reaction SiF2(NCO)(g) + e⁻ → SiF(NCO)(g) + F⁻(g); CCSD(T)//ωB97X-D3(BJ) (remark: not checked against measurements); thermochemical threshold energy at 0 K 1.31 eV
gas-phase electron-impact dissociative ionization e + SF5Cl → SF4Cl⁺ + F + 2e; CCSD(T)//ωB97X-D3(BJ) (remark: not checked against measurements); thermochemical threshold energy at 0 K 13.26 eV
1L-MoS2 after adsorption of 8.6 Cl/nm², removal of one surface atom as MoCl5(g), 1.40 nm² cell; RPBE//r²SCAN+rVV10 (remark: not checked against measurements; a rebuilt layer, which a real surface needn't reach; an upper bound); removal energy (at the easiest site found, with any ligands taken from the surface) -0.30 eV
gaseous LaCl3(AsH3), name: (arsine)trichlorolanthanum; PBE0-D3(BJ)//ωB97X-D3(BJ) (remark: not checked against measurements); vertical ionization energy 10.19 eV; adiabatic ionization energy 9.02 eV; vertical electron affinity 0.66 eV; adiabatic electron affinity 1.12 eV; anion vertical detachment energy 1.46 eV
amorphous Ta2O5 with 4.7 OH/nm², reaction C5H7O2* + H2O → Hacac + OH* at a full inhibitor layer of acetylacetone (enol) (bound by Hacac + OH* → C5H7O2* + H2O; 3.1 per nm²), 1.27 nm² cell; r²SCAN+rVV10 (remark: this method missed its lab check on layers' densities and losses; one patch of a glass that a learned potential made; the slab has a lower form); reaction energy (from the separated reactants to the adsorbed products) -0.47 eV; reaction energy (from the separated reactants to the separated products) 1.03 eV; reaction energy (from the separated reactants to the separated products, with the surface annealed) 0.87 eV; desorption energy of the gaseous product 1.50 eV
the reaction Rh(Me-amd)(CO)* → Rh(CO)* + Me-amd* on Rh(111), Me-amd: N,N'-dimethylacetamidinate; RPBE//rev-vdW-DF2 (remark: this method puts whole depositions too far uphill); reaction energy (each species adsorbed separately) 0.28 eV
H interstitial in low-density amorphous InGaZnO4 (5.24 g/cm³), 168-atom sample no. 8; HISS + transition-state theory with r²SCAN prefactors (remark: a learned potential made the glass; the activation energy is too high, to judge by measurements); activation energy of the defect's diffusivity (charge +1, 100 to 400 °C) 1.69 eV; log10 of the diffusivity's Arrhenius prefactor in cm²/s (charge +1, 100 to 400 °C) -1.5
O dangling bond (backed by two Hf) with F in place of the O near the interface of amorphous HfO2 on monolayer WSe2, 1.5 Å into the amorphous HfO2 from interface 1; r²SCAN+rVV10 (remark: one site in one model; not checked against measurements); passivation reaction energy (negative if exothermic) exchanging atoms with F2 molecules and O2 molecules (Fermi level at mid-gap of monolayer WSe2) -1.31 eV
CH3N(CH3)CH2C(CH3)O/Cu(111); rev-vdW-DF2; zero-point energy change on adsorption 0.02 eV; net Bader charge on the adsorbate -0.03 e; work function change on adsorption (one adsorbate per 0.9 nm²) -1.63 eV; highest harmonic wavenumber of the adsorbate 3054 cm-1
the (313) twin boundary in C54 TiSi2, with a the shortest axis and c the longest; r2SCAN; radius of the largest interstitial hole, to the nearest nucleus 2.30 Å
gas-phase dissociation AlCl2(Me-amd)⁺ → AlCl(Me-amd) + Cl⁺, Me-amd: N,N'-dimethylacetamidinato; ωB97M-V//ωB97X-D3(BJ) (remark: not checked against measurements); dissociation energy at 0 K 10.12 eV
gas-phase dissociation AlCl2(dmae)⁻ → AlCl(dmae) + Cl⁻, dmae: 2-dimethylaminoethoxo; ωB97M-V//ωB97X-D3(BJ) (remark: not checked against measurements; the ion is at best metastable; a dipole-bound anion wouldn't show in this basis); dissociation energy at 0 K 1.42 eV
Cl-passivated Si(001)-2×1, band of the Ge-Cl stretch of Cl bonded to Ge (one mode per cell) at the reacting site before the step H(g) + Cl* → HCl(g) (at a surface Ge atom next to Si), 2.4 nm² cell; rev-vdW-DF2 (remark: not checked against measurements); infrared intensity (per cell, field normal to the surface) 7.6 km/mol
HCl-treated bixbyite In2O3(111) (bare before treatment, 3.4 HCl/nm² adsorbed), 1.78 nm² cell; r²SCAN+rVV10 (remark: from a provisional projection); mean ICOHP of the intact back bonds to O before the modification (surface In bonded to 1 Cl of the added atoms) -3.83 eV; mean ICOHP of the intact back bonds to O after the modification (surface In bonded to 1 Cl of the added atoms) -3.42 eV
clean (100) surface of MgO, O atom (bonded to O and 2 Mg of the surface) of adsorbed atomic O, coverage 0.71 per nm²; r²SCAN ΔSCF on r²SCAN+rVV10 geometries (remark: not checked against measurements); initial-state part of the O 1s shift (relative to O bonded to 2 H in gaseous H2O) -0.88 eV
c-BN, carbon atom occupying a boron lattice site, charge -1, atom: C with 3 N at 1.48 to 1.49 Å and 1 B at 1.61 Å, part of the defect; r²SCAN ΔSCF (remark: such values missed their lab check); core-level C 1s binding-energy shift (relative to C on N's site at charge -1) 5.37 eV; initial-state part of the C 1s shift (relative to C on N's site at charge -1) 5.75 eV; final-state (screening) part of the C 1s shift (relative to C on N's site at charge -1) -0.38 eV